DFT results

1. SnSi4Ge5 (R3m), -2% biaxial strain in the (0001) plane: DFT-PBE lattice constant a 3.960 Å, lattice constant c 50.09 Å, density 4.352 g/cm³, mean distance to the nearest neighbour 2.431 Å, shortest distance from Sn to its first shell of neighbours 2.554 Å, longest distance from Sn to its first shell of neighbours 2.670 Å
2. tetragonal Zr4CN2 (I4/mmm, tetragonal): DFT-PBEsol (remark: doubtful) formation energy -1.4 eV/atom
3. tetragonal Pb2SSe (P4/mmm, tetragonal): PET-OMAD-S (machine-learned potential) volume 27 Å³/atom
4. trigonal CdZn2S2Te (P3m1, trigonal), biaxially strained by +0.5% in the (11-20) plane: Stillinger-Weber (force field) volume 24 Å³/atom
5. monoclinic HfTi4N5 (C2/m, monoclinic): DFT-PBEsol volume 10 Å³/atom
6. rhombohedral BiAlO3 (R-3c, rhombohedral), at 2.5 GPa: HSEsol theoretical band gap 3.5 eV
7. tetragonal BaNd2FeS5 (I4/mcm, tetragonal): DFT-PBE lattice constant a 7.886 Å, lattice constant c 13.48 Å
8. trigonal ZrMoCN (P3m1, trigonal), [11-20], [1-100] shear strain component = +2.25%: SevenNet-l3i5 (machine-learned potential) energy relative to the unstrained cell 1.589 meV/atom, shear stress 1.907 GPa